Simulation summary

Q: What does DD-PBE0 on HSE06 geometries give for Pt in an interstitial position in cubic GaAs (charge +1, spin 1/2, about C1 symmetry, nucleus: As with 1 Pt at 2.36 Å and 3 Ga at 2.44 to 2.75 Å, with the most spin) (remark: the isotropic part lacks core polarization)?
A: The isotropic part of the ⁷⁵As hyperfine interaction is 19.5 MHz and the ⁷⁵As anisotropic HFCC (A∥ − A_iso)/2 is 124 MHz.

Task: estimate the PBEsol on HSE06 geometries result for the As–Cd complex (As_N–Cd_Ga) in hexagonal GaN (charge 0, spin 1/2, about Cs symmetry, nucleus: As with 3 Ga at 2.27 to 2.28 Å and 1 Cd at 2.47 Å, part of the defect and with the most spin) (remark: the isotropic part lacks core polarization; in a test radical the isotropic part was over 25% off the all-electron value).
Answer: isotropic part of the ⁷⁵As hyperfine interaction 39.8 MHz and ⁷⁵As anisotropic HFCC (A∥ − A_iso)/2 163 MHz

Task: estimate the r2SCAN on HSE06 geometries result for As at the In position in cubic InP (space group F-43m, no. 216) (charge +1, spin 1/2, about Td symmetry, nucleus: As with 4 P at 2.45 to 2.47 Å, part of the defect, 2.45 Å from the atom with the most spin) (remark: the isotropic part lacks core polarization; in a test radical the isotropic part was over 25% off the all-electron value).
Answer: isotropic part of the ⁷⁵As hyperfine interaction 3013 MHz and ⁷⁵As anisotropic HFCC (A∥ − A_iso)/2 0.00 MHz